Relaxed structures from a DFT study of In at the Σ5 (001) twist grain boundary in fcc Rh

They can include metastable forms and reference structures, such as a clean host or a free molecule. Learned potentials proposed many of the starting structures, and made any amorphous part.

A periodic cell (InRh149), relaxed in r2SCAN with the first 20 atoms held:
150
Lattice="6.0093 6.0093 0 -6.0093 6.0093 0 -1.7949 2.9904 29.013" pbc="T T T"
Rh 1.199 3.612 0.053
Rh 1.199 9.621 0.053
Rh -1.803 6.61 1.849
Rh 4.206 6.611 1.849
Rh 0.623 1.818 2.097
Rh -0.586 4.186 2.097
Rh -4.228 5.393 2.096
Rh 1.781 5.392 2.096
Rh 0.623 7.827 2.097
Rh -3.02 9.035 2.098
Rh 2.989 9.035 2.098
Rh -0.586 10.195 2.097
Rh -1.814 4.178 28.816
Rh -4.18 5.386 28.814
Rh -3.021 7.82 28.818
Rh 2.988 7.82 28.818
Rh -5.389 9.029 28.817
Rh 0.62 9.029 28.817
Rh -1.814 10.187 28.816
Rh -4.18 11.394 28.814
Rh -1.201 2.389 3.909
Rh -2.395 4.82 3.912
Rh 3.614 4.82 3.913
Rh -0.008 6.011 3.912
Rh -3.59 7.205 3.911
Rh 2.42 7.204 3.911
Rh -1.202 8.399 3.909
Rh 1.207 9.614 3.95
Rh -0.008 12.02 3.912
Rh 1.208 3.605 3.95
Rh 0.61 1.792 5.82
Rh -0.599 4.206 5.821
Rh -4.194 5.413 5.825
Rh 1.816 5.413 5.825
Rh -1.794 6.607 5.82
Rh 4.217 6.606 5.82
Rh 0.609 7.801 5.82
Rh -2.988 9.009 5.82
Rh 3.022 9.008 5.818
Rh -0.599 10.214 5.82
Rh -1.18 2.4 7.714
Rh 1.209 3.602 7.723
Rh -2.397 4.798 7.716
Rh 0.014 6.005 7.717
Rh -3.587 7.213 7.72
Rh 2.426 7.213 7.717
Rh -1.183 8.408 7.716
Rh 1.21 9.609 7.718
Rh -2.396 10.808 7.719
Rh 0.014 12.014 7.718
Rh -0.586 4.208 9.617
Rh -4.187 5.4 9.617
Rh 1.821 5.406 9.615
Rh -1.787 6.592 9.611
Rh 4.224 6.604 9.609
Rh -5.383 7.804 9.617
Rh 0.631 7.804 9.61
Rh -2.992 9.011 9.62
Rh 3.015 9.012 9.618
Rh -0.579 10.22 9.615
Rh -1.181 2.395 11.494
Rh 1.222 3.616 11.524
Rh -2.393 4.801 11.534
Rh 0.034 6.001 11.527
Rh -3.589 7.171 11.518
Rh 2.424 7.202 11.525
Rh -1.154 8.393 11.47
Rh 1.229 9.625 11.536
Rh -2.389 10.827 11.519
Rh 0.031 12.009 11.528
Rh -2.936 8.967 13.247
Rh -0.593 4.176 13.342
Rh -5.389 7.83 13.347
Rh -0.606 10.199 13.348
Rh -1.749 6.609 13.367
Rh 4.248 6.625 13.351
Rh 0.605 7.836 13.351
Rh 3.042 8.987 13.364
Rh -4.188 5.4 13.592
Rh 1.824 5.428 13.558
Rh -1.184 2.438 15.405
Rh -1.16 8.382 15.402
Rh -0.079 4.896 15.641
In -3.691 9.623 15.576
Rh -2.479 6.01 15.665
Rh -4.847 7.121 15.656
Rh 1.234 7.191 15.659
Rh 2.365 9.63 15.657
Rh -0.024 10.804 15.664
Rh -2.412 12.066 15.664
Rh -1.822 4.206 17.481
Rh -4.24 5.395 17.534
Rh 1.774 5.432 17.545
Rh -0.626 6.637 17.484
Rh -3.017 7.797 17.512
Rh 3.005 7.822 17.491
Rh -5.477 9.007 17.511
Rh 0.57 9.002 17.486
Rh -1.802 10.205 17.503
Rh -0.623 12.624 17.494
Rh -1.234 2.397 19.411
Rh -0.024 4.803 19.394
Rh -2.41 5.999 19.405
Rh -4.826 7.222 19.402
Rh 1.176 7.227 19.409
Rh -1.223 8.416 19.402
Rh -3.622 9.607 19.39
Rh 2.389 9.602 19.407
Rh -0.011 10.817 19.417
Rh -2.417 12.014 19.4
Rh -1.822 4.209 21.295
Rh -4.226 5.408 21.297
Rh 1.788 5.406 21.3
Rh -0.609 6.607 21.302
Rh -3.017 7.804 21.296
Rh 2.995 7.804 21.296
Rh -5.423 9.017 21.296
Rh 0.586 9.011 21.299
Rh -1.821 10.214 21.296
Rh -0.609 12.619 21.305
Rh -0.005 4.804 23.196
Rh -2.414 6.001 23.196
Rh -4.817 7.215 23.197
Rh 1.192 7.213 23.198
Rh -7.226 8.411 23.194
Rh -1.218 8.409 23.192
Rh -3.615 9.611 23.194
Rh 2.394 9.611 23.196
Rh -0.005 10.813 23.198
Rh -2.413 12.01 23.198
Rh -1.8 4.205 25.091
Rh -4.215 5.412 25.092
Rh -0.607 6.606 25.093
Rh -3.009 7.8 25.09
Rh 3.002 7.801 25.091
Rh -5.422 9.008 25.092
Rh 0.588 9.006 25.092
Rh -1.799 10.211 25.091
Rh -4.213 11.421 25.092
Rh -0.607 12.615 25.093
Rh -0.004 4.816 27.003
Rh -2.392 6.008 27
Rh -4.822 7.201 27.003
Rh 1.188 7.201 27.002
Rh -7.207 8.394 27.003
Rh -1.199 8.394 27.003
Rh -3.606 9.609 26.964
Rh 2.404 9.609 26.965
Rh -0.004 10.825 27.002
Rh -2.392 12.017 27.001

A periodic cell (InRh149), relaxed in r2SCAN with the first 20 atoms held:
150
Lattice="6.0093 6.0093 0 -6.0093 6.0093 0 -1.7949 2.9904 29.013" pbc="T T T"
Rh 1.199 3.612 0.053
Rh 1.199 9.621 0.053
Rh -1.803 6.61 1.849
Rh 4.206 6.611 1.849
Rh 0.623 1.818 2.097
Rh -0.586 4.186 2.097
Rh -4.228 5.393 2.096
Rh 1.781 5.392 2.096
Rh 0.623 7.827 2.097
Rh -3.02 9.035 2.098
Rh 2.989 9.035 2.098
Rh -0.586 10.195 2.097
Rh -1.814 4.178 28.816
Rh -4.18 5.386 28.814
Rh -3.021 7.82 28.818
Rh 2.988 7.82 28.818
Rh -5.389 9.029 28.817
Rh 0.62 9.029 28.817
Rh -1.814 10.187 28.816
Rh -4.18 11.394 28.814
Rh -1.206 2.391 3.907
Rh -2.4 4.822 3.912
Rh 3.609 4.822 3.912
Rh -0.014 6.013 3.912
Rh -3.595 7.207 3.913
Rh 2.413 7.207 3.912
Rh -1.207 8.4 3.908
Rh -0.014 12.021 3.913
Rh 1.203 3.606 3.95
Rh 1.202 9.614 3.95
Rh 0.596 1.792 5.822
Rh -0.606 4.208 5.822
Rh -4.205 5.416 5.822
Rh 1.804 5.417 5.822
Rh -1.803 6.611 5.824
Rh 4.203 6.612 5.823
Rh 0.598 7.805 5.823
Rh -2.997 9.012 5.823
Rh 3.013 9.016 5.821
Rh -0.61 10.218 5.823
Rh -1.197 2.405 7.721
Rh 1.181 3.613 7.713
Rh -2.418 4.79 7.71
Rh -0.002 6.01 7.721
Rh -3.602 7.218 7.721
Rh 2.421 7.213 7.711
Rh -1.198 8.414 7.729
Rh 1.195 9.617 7.723
Rh -2.412 10.813 7.72
Rh 0.005 12.032 7.711
Rh -0.591 4.211 9.626
Rh -4.209 5.411 9.627
Rh 1.8 5.411 9.628
Rh -1.816 6.568 9.588
Rh 4.192 6.609 9.62
Rh -5.407 7.801 9.626
Rh 0.642 7.804 9.592
Rh -3.05 9.026 9.594
Rh 3 9.029 9.626
Rh -0.594 10.26 9.594
Rh -1.205 2.404 11.498
Rh 1.218 3.583 11.544
Rh -2.38 4.828 11.541
Rh 2.384 7.235 11.541
In -1.203 8.414 11.474
Rh -0.026 12.004 11.541
Rh 0.045 5.975 11.562
Rh -3.645 7.164 11.562
Rh 1.238 9.664 11.564
Rh -2.45 10.856 11.561
Rh -0.602 4.174 13.371
Rh -1.779 6.592 13.41
Rh 4.202 6.646 13.371
Rh -5.445 7.814 13.371
Rh 0.619 7.843 13.41
Rh -3.024 8.987 13.407
Rh 3.038 9.016 13.368
Rh -0.63 10.239 13.41
Rh -4.207 5.409 13.622
Rh 1.801 5.408 13.622
Rh -1.2 2.396 15.427
Rh -1.2 8.405 15.426
Rh 0.014 4.821 15.67
Rh -2.425 5.979 15.691
Rh -4.781 7.19 15.664
Rh 1.227 7.178 15.687
Rh -3.627 9.631 15.689
Rh 2.381 9.618 15.667
Rh 0.027 10.829 15.693
Rh -2.411 11.986 15.668
Rh -1.799 4.18 17.49
Rh -4.204 5.4 17.53
Rh 1.806 5.4 17.53
Rh -0.603 6.614 17.494
Rh -2.99 7.809 17.495
Rh 3.024 7.806 17.49
Rh -5.422 9.003 17.491
Rh 0.593 8.999 17.496
Rh -1.796 10.195 17.495
Rh -0.6 12.628 17.49
Rh -1.198 2.395 19.407
Rh -0.006 4.797 19.402
Rh -2.393 6.003 19.403
Rh -4.807 7.209 19.404
Rh 1.203 7.21 19.405
Rh -1.198 8.404 19.404
Rh -3.602 9.598 19.403
Rh 2.409 9.599 19.403
Rh -0.007 10.807 19.403
Rh -2.394 12.013 19.402
Rh -1.805 4.199 21.298
Rh -4.203 5.401 21.3
Rh 1.806 5.401 21.301
Rh -0.591 6.602 21.302
Rh -3.001 7.796 21.298
Rh 3.008 7.798 21.298
Rh -5.407 9.011 21.298
Rh 0.602 9.012 21.297
Rh -1.807 10.208 21.298
Rh -0.592 12.612 21.302
Rh 0.009 4.8 23.197
Rh -2.399 5.996 23.197
Rh -4.805 7.209 23.197
Rh 1.204 7.21 23.197
Rh -7.214 8.405 23.193
Rh -1.205 8.405 23.194
Rh -3.602 9.606 23.194
Rh 2.407 9.607 23.195
Rh 0.009 10.809 23.197
Rh -2.4 12.005 23.198
Rh -1.79 4.2 25.092
Rh -4.205 5.409 25.092
Rh -0.599 6.602 25.09
Rh -2.999 7.797 25.091
Rh 3.01 7.797 25.09
Rh -5.413 9.004 25.092
Rh 0.597 9.004 25.093
Rh -1.79 10.21 25.092
Rh -4.205 11.418 25.092
Rh -0.599 12.612 25.09
Rh 0 4.814 27.003
Rh -2.387 6.006 27.001
Rh -4.817 7.2 27.002
Rh 1.192 7.199 27.002
Rh -7.204 8.392 27.004
Rh -1.194 8.392 27.003
Rh -3.602 9.607 26.964
Rh 2.407 9.607 26.964
Rh 0 10.823 27.003
Rh -2.387 12.016 27.001

A slab (InRh149), relaxed in r2SCAN with the first 20 atoms held:
150
Lattice="6.0093 6.0093 0 -6.0093 6.0093 0 0 0 39.71" pbc="T T F"
Rh 0.605 3.029 19.661
Rh -1.831 4.188 19.656
Rh 4.178 4.187 19.656
Rh -4.195 5.39 19.652
Rh 1.814 5.39 19.652
Rh -3.036 7.826 19.664
Rh 2.973 7.825 19.664
Rh 0.605 9.038 19.661
Rh -0.605 6.606 19.913
Rh 5.404 6.606 19.913
Rh -3.582 3.59 21.702
Rh 2.427 3.589 21.702
Rh -1.147 4.804 21.945
Rh -2.357 7.175 21.948
Rh 3.652 7.175 21.948
Rh -1.147 10.813 21.945
Rh 0.012 2.368 21.956
Rh -4.791 6.016 21.954
Rh 1.218 6.016 21.954
Rh 0.012 8.377 21.956
In -1.213 8.412 6.045
Rh 1.191 1.218 6.5
Rh -1.212 2.402 6.508
Rh 2.354 3.624 6.481
Rh -0.026 4.805 6.501
Rh -2.434 5.966 6.473
Rh 3.61 6.01 6.501
Rh 1.229 7.19 6.481
Rh 2.393 9.597 6.5
Rh 0.009 10.859 6.473
Rh 0.594 3.013 8.323
Rh -1.825 4.209 8.322
Rh -4.217 5.407 8.319
Rh 1.792 5.407 8.322
Rh -0.621 6.62 8.302
Rh 5.409 6.606 8.323
Rh -3.003 7.816 8.301
Rh 2.991 7.802 8.323
Rh 0.579 9.008 8.301
Rh -1.804 10.204 8.302
Rh 1.187 1.193 10.223
Rh -1.211 2.403 10.221
Rh -3.612 3.611 10.222
Rh 2.402 3.6 10.214
Rh -0.006 4.801 10.223
Rh -2.41 6.017 10.218
Rh 3.59 6.014 10.222
Rh 1.182 7.214 10.216
Rh -1.212 8.412 10.208
Rh -0.015 10.809 10.218
Rh -0.603 0.603 12.124
Rh 0.587 3.013 12.12
Rh -1.821 4.203 12.12
Rh 4.199 4.207 12.124
Rh -4.217 5.408 12.13
Rh 1.792 5.408 12.128
Rh -0.613 6.607 12.128
Rh -3.017 7.813 12.124
Rh 2.997 7.801 12.119
Rh 0.591 9.01 12.124
Rh 1.192 1.209 14.024
Rh -1.218 2.402 14.024
Rh 2.393 3.606 14.02
Rh -0.007 4.808 14.025
Rh -2.415 6.001 14.024
Rh 3.598 6.002 14.025
Rh 1.192 7.215 14.023
Rh -1.218 8.412 14.027
Rh 2.393 9.612 14.021
Rh -0.004 10.817 14.024
Rh 0.581 3.002 15.923
Rh -1.806 4.206 15.923
Rh 4.206 4.208 15.922
Rh -4.219 5.416 15.927
Rh 1.791 5.416 15.927
Rh -0.613 6.609 15.921
Rh 5.398 6.611 15.923
Rh -3.014 7.806 15.922
Rh 2.998 7.803 15.924
Rh 0.583 9.008 15.922
Rh 1.18 1.198 17.841
Rh -1.208 2.391 17.841
Rh 2.393 3.602 17.8
Rh -0.015 4.82 17.836
Rh -2.4 6.013 17.839
Rh 3.61 6.012 17.838
Rh 1.179 7.208 17.842
Rh -1.208 8.4 17.839
Rh 2.392 9.612 17.8
Rh -0.015 10.828 17.837
Rh -0.57 0.582 23.809
Rh -1.785 2.992 23.771
Rh 0.645 4.186 23.772
Rh -2.976 5.38 23.771
Rh 3.033 5.38 23.77
Rh -0.57 6.591 23.81
Rh -4.171 7.808 23.774
Rh 1.838 7.808 23.774
Rh -1.784 9.001 23.771
Rh 0.645 10.195 23.771
Rh 0.032 2.394 25.685
Rh -3.573 3.589 25.686
Rh 2.436 3.589 25.686
Rh -1.172 4.783 25.685
Rh -4.768 5.99 25.685
Rh 1.241 5.99 25.685
Rh -2.379 7.196 25.685
Rh 3.63 7.196 25.685
Rh 0.032 8.404 25.685
Rh -1.172 10.792 25.685
Rh -0.569 0.584 27.584
Rh -1.771 2.981 27.581
Rh 0.633 4.195 27.581
Rh -2.968 5.391 27.581
Rh 3.042 5.391 27.581
Rh -0.569 6.593 27.584
Rh -4.181 7.795 27.581
Rh 1.829 7.795 27.581
Rh -1.771 8.991 27.581
Rh 0.633 10.205 27.581
Rh 0.032 2.387 29.493
Rh -3.574 3.588 29.489
Rh 2.436 3.588 29.489
Rh -1.17 4.79 29.493
Rh -4.775 5.992 29.493
Rh 1.235 5.992 29.493
Rh -2.373 7.194 29.493
Rh 3.636 7.194 29.493
Rh 0.032 8.396 29.493
Rh -1.17 10.799 29.493
Rh -0.569 0.584 31.399
Rh -1.771 2.989 31.397
Rh 0.633 4.188 31.397
Rh -2.974 5.391 31.397
Rh 3.035 5.391 31.397
Rh -0.569 6.593 31.399
Rh -4.173 7.795 31.397
Rh 1.836 7.795 31.397
Rh -1.771 8.998 31.397
Rh 0.633 10.197 31.397
Rh 0.032 2.387 33.219
Rh -3.574 3.588 33.219
Rh 2.436 3.588 33.22
Rh -1.17 4.79 33.219
Rh -4.776 5.992 33.219
Rh 1.233 5.992 33.219
Rh -2.371 7.194 33.219
Rh 3.638 7.194 33.219
Rh 0.032 8.396 33.219
Rh -1.17 10.799 33.219
